Calculated properties

Calculations on a bilayer of GaSe-type Ga2SSe (Se-Ga-Ga-S from the bottom) on HfS2 midway between AbC AccA and AbC BaaB stacking (site letters run upward, cations lowercase and anions uppercase, layers constrained to equal in-plane lattice constants) with r2SCAN+rVV10 (remark: not checked against measurements) yield an energy relative to AbC AccA stacking of 18.14 meV per unit cell, an interlayer distance between facing atomic planes of 3.299 Å and a dipole potential step (upper vacuum relative to lower vacuum) of -180.7 mV.
With r2SCAN+rVV10, we obtain for a bilayer of GaSe-type GaInSe2 (Se-In-Ga-Se from the bottom) on SnSe2 with its upper layer shifted 5/6 of the cell's long diagonal from AbC CbbC stacking (stacking written bottom first, anion sites capitalized, strained to a common cell, AbC AccA stacking sits at 1/3) (remark: not checked against measurements) an energy relative to AbC AccA stacking of 51.15 meV per unit cell, an interlayer distance between facing atomic planes of 3.580 Å and a dipole potential step (upper vacuum relative to lower vacuum) of 284.0 mV.